Compound	Symmetry	System	Method	Result	lab value
FNa2O2Sc	P-3m1	-	r²SCAN	computed energy band gap 4.78 eV	-
Ca2GeIr2	Immm	-	GGA-PBE	E_f -0.57 eV per atom	-
Ca2MgSb2	Pnma	-	HSE06	computed energy band gap 1.01 eV	-
MnAl	P4/nmm	-	GGA-PBE	maximum local magnetic moment 0.99 Bohr magnetons; J_s 0.00 T; abs((N_↑ − N_↓)/(N_↑ + N_↓)) at E_F 0.0 %; lowest energy among non-FM spin configurations, referenced to FM -12 meV per magnetic atom	MnAl (L1_0, P4/mmm): saturation magnetisation = 0.704 T; MnAl (τ, P4/mmm): ordered moment = 1.94 μB (for Mn)
ClRe3Se4	P-1	-	HSE06	computed direct gap E_g^dir 1.91 eV	-
P-doped Ag (0.18% P, grain size d = 80 nm, Σ5(310) GBs)	-	-	our DFT code (PBE) with saddles	activation energy for Ag diffusion at the annealed coverage 0.418 eV; solute concentration within the grains 0.021 at%; energy change upon segregation ΔE_seg -0.698 eV	-
La2LuMg	Fm-3m	-	r²SCAN	volume 32.1 Å3/atom	-
Ge: the Ge(001) surface with 1 Cl, 1 Ge, 1 S and 2 H added, structure 7456bf	-	-	our DFT code (PBEsol)	energy relative to the initial configuration -0.19 eV	-
La3NSn	Pm-3m	-	r2SCAN+rVV10	magnetic moment 0.00 Bohr magnetons per atom	-
Ba2Ir3PtSn4	P4mm	-	GGA-PBE	volume 23.9 Å3/atom	-
MoS2: monolayer MoS2 with 1 Cl, 1 N and 1 H added, and 1 S removed, structure 913f02	-	-	r²SCAN	energy relative to the initial configuration -1.64 eV	-
Ac4PRh3	Pm-3m	-	r2SCAN+rVV10	volume 27.9 Å3/atom	-
Nb3Ru	Pm-3n	interstitial O	r²SCAN	E_b of one added O atom 2.19 eV; relaxation volume of one O interstitial 7.9 Å³; change in total magnetization of the cell upon insertion of one O atom 0.00 Bohr magnetons	-
Si: silicon with 1 B and 3 O added, and 1 Si removed, in charge state −1, structure d5ddd0	-	-	our DFT code (PBEsol)	energy relative to the initial configuration -0.18 eV	-
Te2TlTm	R-3m	-	r2SCAN+rVV10	volume 33.2 Å3/atom	-
BiBr6K2Na	P2_1/c	-	r²SCAN	density ρ 3.87 g/cm^3; cohesion energy 2.82 eV per atom	-
InLa2Rh2(001) surface	P4/mbm	-	RPBE	E_ad of C using RPBE 2.96 eV	-
As2Ge5Ru3	I-43m	-	r²SCAN	E_f -0.22 eV per atom	-
NbC metal gate on 2.8 nm HfO2 over a 0.6 nm SiO2 interfacial layer (vacant sites: 3 in the O plane, 4 in the contact plane)	-	-	VASP (PBE)	gate threshold voltage 0.216 V; log10 of the gate leakage current density -7.44 A/cm²; channel sheet carrier density 6.74 10¹²/cm²; effective workfunction 4.43 eV	-
ordered Rb0.75Na0.25MgH3	Im-3m	-	r²SCAN	density ρ 2.46 g/cm^3; energy relative to competing phases 21 meV atom⁻¹; cohesion energy 2.22 eV per atom	-
O2ScTl	Pmmn	-	r2SCAN+rVV10	E_f -2.66 eV per atom	-
tetragonal TlInTe2	I4/mcm	-	r2SCAN+rVV10	density ρ 7.23 g/cm^3; energy relative to competing phases -82 meV atom⁻¹; cohesion energy 2.96 eV per atom	-
CuTcO4	P-43m	-	DD-r2SCANH with spin-orbit coupling	computed energy band gap 2.31 eV	-
As2Pd2Sr(101) surface	I4/mmm	-	r²SCAN	γ_surf 0.81 J m-2	-